We ran r2SCAN on r2SCAN+rVV10 geometries on a free-standing (011) film of 8 cation layers cut from polar orthorhombic (Pca21) Hf0.5Zr0.5O2 (polar axis c, Hf and Zr in alternate planes, 1×2 cell, with 3 × (F⁻ added on the positive face and O replaced by F on the negative face) per 75 Å² cell) (remark: not checked against measurements; includes the effect of the field from its faces' net charge; the bare film is only metastable; it may have no barrier to the lower form; only metastable) and found that its energy change relative to the clean slab per surface charge pair added, with HF uptake and H$_{2}$O release (negative if favourable) is -3.322 eV.

We ran one-shot HSE06 on r2SCAN+rVV10 orbitals and geometries on an unsupported 2-cation-layer (001) slab cleaved from ferroelectric o-HfO$_{2}$ (Pca21) (polarization along c, H$_{2}$O adsorbed on both sides, 2 per side per 26 Å² surface cell) (remark: the same calculation in r2SCAN+rVV10 missed its lab check; includes the effect of the field from its faces' net charge; it may have no barrier to the lower form; rough, as the bare film leaves this phase; only metastable) and found that its adsorption energy per H$_{2}$O relative to the bare film (negative if favorable) is -0.981 eV.